{"formula": "hexagonal lithium copper arsenide Li2CuAs", "sg": "P6_3/mmc", "xc": "PBEsol", "ρ(300 K) [μΩ cm]": 25}
{"formula": "tetragonal Pt-Rh-Cu compound PtRhCu6", "sg": "P4/mmm", "xc": "PBEsol", "ρ(300 K) [μΩ cm]": 7}
{"formula": "monoclinic zirconium vanadium carbide ZrVC", "sg": "C2/m", "xc": "r2SCAN", "ρ(300 K) [μΩ cm]": 36}
{"formula": "ZrTa2Si2", "sg": "P4/mbm", "xc": "PBEsol", "ρ(300 K) [μΩ cm]": 24}